| formula | symmetry | functional | remark | result |
|---|---|---|---|---|
| ordered Ba2.5Sr0.5BPO3 | P-6m2 | MS-PBEl | doubtful | directionally averaged hole effective mass (harmonic mean) 0.976 mₑ |
| CdSnGe2O6 | R3 | vdW-DF3-opt2 | doubtful: it relaxed to a cell whose proportions differ from the given one's by over 8% | directionally averaged hole effective mass (harmonic mean) 1.236 mₑ |
| CdIn2SiN4 | I-42m | TASK | - | directionally averaged hole effective mass (harmonic mean) 0.978 mₑ |
| Sr3Cu2Mg2P4 | P-3m1 | r2SCAN+SOC | - | directionally averaged hole effective mass (harmonic mean) 0.243 mₑ |
| ordered Cd0.5Hg0.25Zn0.25Se0.25S0.75 | Pmm2 | PBEsol | - | directionally averaged hole effective mass (harmonic mean) 0.181 mₑ; polycrystalline shear modulus in the Voigt-Reuss-Hill approximation 19.49 GPa; Young's modulus (Voigt–Reuss–Hill average) 52.92 GPa; Γ-point frequency of the computational cell's topmost phonon branch 298.1 1/cm; mixing energy relative to Cd2HgZnSe4 and Cd2HgZnS4 in the Pmm2 structure 5.766 meV atom⁻¹; Poisson's ratio (Hill) 0.358 |
| SiTeS | Ima2 | rVV10 | - | directionally averaged hole effective mass (harmonic mean) 0.864 mₑ; Γ-point frequency of the computational cell's topmost phonon branch 520.2 1/cm |
| Na2Li3InO4 | C2 | r2SCAN | - | directionally averaged hole effective mass (harmonic mean) 1.564 mₑ; Γ-point frequency of the computational cell's topmost phonon branch 609.0 1/cm; mixing energy relative to Li5InO4 and Na5InO4 in the C2/m structure 30.77 meV atom⁻¹ |
| Pb3SnTe4 | C2/m | LDA | doubtful | directionally averaged hole effective mass (harmonic mean) 0.057 mₑ |